DFT results

* tetragonal Al3Hf in I4/mmm, D0_22 structure, 0.2 at.% excess Al: RPBE + transition-state theory with r²SCAN vibrations (remark: the same calculation in r2SCAN missed its lab check on diffusion in compounds; a lower path may exist) Arrhenius activation energy at 300 °C of the net-transport (not tracer) diffusivity of whole formula units (in the basal plane) 2.95 eV, log10 of the net-transport (not tracer) diffusivity of whole formula units in cm²/s at 100 °C (in the basal plane) -42.0, log10 of the net-transport (not tracer) diffusivity of whole formula units in cm²/s at 300 °C (in the basal plane) -28.3, log10 of the net-transport (not tracer) diffusivity of whole formula units in cm²/s at 400 °C (in the basal plane) -24.4